## amorphous In-Ga oxide (In:Ga = 1:1), O atom (bonded to 2 In and 1 Ga; 3.13 Å from the defect) at an O vacancy holding one H (charge +1; as H on metal; the missing O was bonded to 3 In and 1 Ga; nearest metals Ga at 1.9 Å, In at 2.2 Å, In at 2.5 Å, In at 2.8 Å and In at 3.2 Å)
LAK on r2SCAN geometries results
remark: such values missed their lab check; a learned potential made the glass
electric quadrupole coupling constant C_Q of the O-17 nucleus: 5.35 MHz

## amorphous InGaZnO$_{4}$ generated with a cooling rate of 270 K/ps, O atom (bonded to 1 In and 2 Ga; 3.64 Å from the defect) at an O vacancy holding two H (charge +2; as one H on metal and a hydroxyl; the missing O was bonded to 3 Zn; nearest metals Zn at 1.8 Å, Zn at 2.2 Å, Zn at 2.5 Å, Zn at 3.2 Å and In at 3.7 Å)
HSE06 on r2SCAN geometries results
remark: such values missed their lab check; a learned potential made the glass
electric quadrupole coupling constant C_Q of the O-17 nucleus: 4.65 MHz

## amorphous indium gallium zinc oxide with an atomic ratio of In:Ga:Zn = 2:1:2, O atom (of a hydroxyl; neighbours Zn at 1.91 Å (which has 4 O), Zn at 2.03 Å (4 O), In at 2.28 Å (6 O); H at 1.017 Å; 1.02 Å from the defect) at interstitial H (charge -1; as a hydroxyl; nearest metals Zn at 2.4 Å, In at 2.5 Å, Zn at 2.7 Å, Zn at 2.7 Å and In at 2.9 Å)
HSE06 on r2SCAN geometries results
remark: such values missed their lab check; a learned potential made the glass; metals trap two of the electrons, and in HSE06 such forms are almost never as stable as charge +1; includes a lasting rearrangement of the glass
electric quadrupole coupling constant C_Q of the O-17 nucleus: -4.52 MHz
EFG tensor asymmetry: 0.89

## amorphous In-Zn oxide (In:Zn = 1:3), O atom (bonded to 4 Zn at 1.95 to 2.10 Å), defect-free, quenched sample 4
HSE06 on r2SCAN geometries results
remark: such values missed their lab check; a learned potential made the glass
electric quadrupole coupling constant C_Q of the O-17 nucleus: 1.55 MHz

## amorphous indium gallium zinc oxide with an atomic ratio of In:Ga:Zn = 2:2:1, O atom (bonded to 1 In, 1 Ga and 1 Zn; to 1 In and 2 Ga without the defect; 3.33 Å from the defect) at interstitial H (charge -1; as a hydroxyl; nearest metals Zn at 2.5 Å, In at 2.7 Å, Zn at 2.7 Å, In at 3.0 Å and Ga at 3.1 Å)
LAK on r2SCAN geometries results
remark: such values missed their lab check; a learned potential made the glass; metals trap two of the electrons, and in HSE06 such forms are almost never as stable as charge +1
electric quadrupole coupling constant C_Q of the O-17 nucleus: -2.92 MHz

## amorphous indium gallium zinc oxide with an atomic ratio of In:Ga:Zn = 4:2:3, O atom (bonded to 3 In and 1 Zn; 3.06 Å from the defect) at interstitial H (charge +1; as a hydroxyl; nearest metals Ga at 2.4 Å, In at 2.7 Å, Ga at 2.8 Å, In at 2.8 Å and In at 2.8 Å)
HSE06 on r2SCAN geometries results
remark: such values missed their lab check; a learned potential made the glass
electric quadrupole coupling constant C_Q of the O-17 nucleus: 2.21 MHz

## amorphous indium gallium zinc oxide with an atomic ratio of In:Ga:Zn = 1:3:2, O atom (bonded to 2 In and 1 Ga at 1.87 to 2.48 Å), defect-free, melt-quenched sample 1
HSE06 on r2SCAN geometries results
remark: such values missed their lab check; a learned potential made the glass
electric quadrupole coupling constant C_Q of the O-17 nucleus: 5.24 MHz

## amorphous indium gallium zinc oxide with an atomic ratio of In:Ga:Zn = 1:1:4, O atom (bonded to 2 Ga and 1 Zn; 3.71 Å from the defect) at an O vacancy (charge +2; the missing O was bonded to 2 In, 1 Ga and 1 Zn; nearest metals In at 1.9 Å, Zn at 2.0 Å, Ga at 2.4 Å, In at 2.6 Å and Zn at 3.2 Å)
LAK on r2SCAN geometries results
remark: such values missed their lab check; a learned potential made the glass
electric quadrupole coupling constant C_Q of the O-17 nucleus: 4.44 MHz

## amorphous In-Ga-Zn oxide (In:Ga:Zn = 1:3:6), O atom (bonded to 1 Ga and 3 Zn at 1.90 to 2.04 Å), defect-free, quenched sample 3
HSE06 on r2SCAN geometries results
remark: such values missed their lab check; a learned potential made the glass
electric quadrupole coupling constant C_Q of the O-17 nucleus: -2.33 MHz

## amorphous In-Ga-Zn oxide (In:Ga:Zn = 5:1:3), O atom (bonded to 2 In and 1 Ga; 3.79 Å from the defect) at interstitial H (charge +1; as a hydroxyl; nearest metals Zn at 2.4 Å, In at 2.7 Å, In at 2.9 Å, In at 2.9 Å and In at 2.9 Å)
LAK on r2SCAN geometries results
remark: such values missed their lab check; a learned potential made the glass; includes a lasting rearrangement of the glass
electric quadrupole coupling constant C_Q of the O-17 nucleus: 4.60 MHz

## amorphous In-Ga oxide (In:Ga = 3:1), O atom (bonded to 2 In and 1 Ga at 1.82 to 2.28 Å), defect-free, quenched sample 3
DFT-r2SCAN results
remark: such values missed their lab check; a learned potential made the glass
electric quadrupole coupling constant C_Q of the O-17 nucleus: 1.58 MHz
EFG tensor asymmetry: 0.84

## amorphous indium gallium zinc oxide with an atomic ratio of In:Ga:Zn = 3:1:2, O atom (bonded to 4 In; 3.99 Å from the defect) at an O vacancy (charge 0; the missing O was bonded to 2 In and 1 Ga; nearest metals In at 1.5 Å, In at 1.6 Å, Ga at 2.9 Å, Ga at 3.1 Å and In at 3.4 Å)
HSE06 on r2SCAN geometries results
remark: such values missed their lab check; a learned potential made the glass; it may ionize in a larger cell; includes a lasting rearrangement of the glass; the sign means little, as η is near 1
electric quadrupole coupling constant C_Q of the O-17 nucleus: 1.84 MHz